DFT results

rhombohedral Ti<sub>4</sub>Mo in #166 | optB86b-vdW | density of electronic states g(E) within roughly 0.2 eV on either side of the Fermi level 1.186 states/eV per atom